formula & space group & functional & net magnetic moment [μB/atom] \\
\hline
ScHf$_3$N$_4$ & Cmmm & DFT (r2SCAN) & 0.00 \\
Nb$_4$C$_3$N & Pm-3m & DFT (r2SCAN) & 0.00 \\